amorphous In₂O₃, In atom (bonded to 6 O at 2.09 to 2.24 Å), no defects, quench #1 by LAK on r²SCAN geometries (remark: such values missed their lab check, which had only other elements; a learned potential made the glass) → indium-115 quadrupolar coupling C_Q -93 MHz
amorphous InGaZnO4, In atom (bonded to 5 O; 3.74 Å from the defect) at interstitial H (charge -1; as a hydroxyl; nearest metals Ga at 2.5 Å, Ga at 2.7 Å, In at 2.7 Å, Zn at 2.7 Å and Ga at 2.8 Å) by LAK on r²SCAN geometries (remark: such values missed their lab check, which had only other elements; a learned potential made the glass; it may ionize in a larger cell; metals trap two of the electrons, and in HSE06 such forms are almost never as stable as charge +1; includes a lasting rearrangement of the glass; the sign means little, as η is near 1) → indium-115 quadrupolar coupling C_Q 152 MHz
In-Ga-O in the amorphous phase (In:Ga at. ratio 1:5), In atom (bonded to 6 O; 2.57 Å from the defect) at interstitial H (charge +1; as a hydroxyl; nearest metals In at 2.4 Å, Ga at 2.5 Å, In at 2.6 Å, Ga at 3.0 Å and Ga at 3.4 Å) by DFT (r2SCAN) (remark: such values missed their lab check, which had only other elements; a learned potential made the glass) → indium-115 quadrupolar coupling C_Q 160 MHz, asymmetry ηQ of the quadrupole coupling tensor 0.29
amorphous In-Ga-Zn oxide (In:Ga:Zn = 4:1:1), In atom (bonded to 6 O at 2.09 to 2.40 Å), defect-free, quenched sample 3 by r²SCAN with semicore states (remark: such values missed their lab check, which had only other elements; a learned potential made the glass) → indium-115 quadrupolar coupling C_Q -124 MHz
amorphous phase of In-Ga-Zn-O with 3:1:2 cation stoichiometry, In atom (bonded to 6 O; to 5 O without the defect; 2.66 Å from the defect) at interstitial H (charge -1; as a hydroxyl; nearest metals Zn at 2.2 Å, In at 2.4 Å, In at 2.6 Å, In at 2.7 Å and Ga at 3.0 Å) by LAK on r²SCAN geometries (remark: such values missed their lab check, which had only other elements; a learned potential made the glass; metals trap two of the electrons, and in HSE06 such forms are almost never as stable as charge +1) → indium-115 quadrupolar coupling C_Q 161 MHz
amorphous In-Ga-Zn oxide (In:Ga:Zn = 5:1:6), In atom (with a share of the trapped electrons; neighbours O at 2.20, 2.21, 2.22, 2.30 and 2.45 Å; nearest metal Ga at 2.71 Å; 1.98 Å from the defect) at an O vacancy (charge 0; the missing O was bonded to 1 In, 1 Ga and 2 Zn; nearest metals Ga at 1.5 Å, In at 2.0 Å, Zn at 2.1 Å, Zn at 2.8 Å and Zn at 2.9 Å) by DFT (r2SCAN) (remark: such values missed their lab check, which had only other elements; a learned potential made the glass) → indium-115 quadrupolar coupling C_Q -254 MHz, asymmetry ηQ of the quadrupole coupling tensor 0.44
amorphous In-Ga-Zn oxide (In:Ga:Zn = 2:1:1), In atom (bonded to 6 O at 2.10 to 2.35 Å), defect-free, quenched sample 5 by HSE06 on r²SCAN geometries (remark: such values missed their lab check, which had only other elements; a learned potential made the glass; the sign means little, as η is near 1) → indium-115 quadrupolar coupling C_Q 220 MHz
In-Ga-O in the amorphous phase (In:Ga at. ratio 1:1), In atom (bonded to 5 O at 2.07 to 2.20 Å), no defects, quench #2 by DFT (r2SCAN) (remark: such values missed their lab check, which had only other elements; a learned potential made the glass) → indium-115 quadrupolar coupling C_Q 163 MHz, asymmetry ηQ of the quadrupole coupling tensor 0.62
In-Ga-O in the amorphous phase (In:Ga at. ratio 3:1), In atom (bonded to 6 O at 2.11 to 2.54 Å), no defects, quench #4 by HSE06 on r²SCAN geometries (remark: such values missed their lab check, which had only other elements; a learned potential made the glass) → indium-115 quadrupolar coupling C_Q -242 MHz
amorphous phase of In-Ga-Zn-O with 3:1:1 cation stoichiometry, In atom (bonded to 6 O; 3.97 Å from the defect) at interstitial H (charge +1; as a hydroxyl; nearest metals In at 2.5 Å, Zn at 2.6 Å, In at 2.8 Å, In at 2.8 Å and Zn at 2.8 Å) by HSE06 on r²SCAN geometries (remark: such values missed their lab check, which had only other elements; a learned potential made the glass; includes a lasting rearrangement of the glass) → indium-115 quadrupolar coupling C_Q -183 MHz
amorphous phase of In-Ga-Zn-O with 10:1:1 cation stoichiometry, In atom (bonded to 6 O; 3.91 Å from the defect) at an O vacancy holding one H (charge -1; as H on metal; the missing O was bonded to 4 In; nearest metals In at 1.7 Å, In at 1.9 Å, In at 2.2 Å, In at 3.1 Å and In at 3.7 Å) by DFT (r2SCAN) (remark: such values missed their lab check, which had only other elements; a learned potential made the glass; it may ionize in a larger cell; metals trap two of the electrons, and in HSE06 such forms are almost never as stable as charge +1) → indium-115 quadrupolar coupling C_Q 173 MHz, asymmetry ηQ of the quadrupole coupling tensor 0.70
amorphous phase of In-Ga-Zn-O with 5:1:3 cation stoichiometry, In atom (bonded to 5 O at 2.07 to 2.17 Å), no defects, quench #1 by LAK on r²SCAN geometries (remark: such values missed their lab check, which had only other elements; a learned potential made the glass) → indium-115 quadrupolar coupling C_Q 218 MHz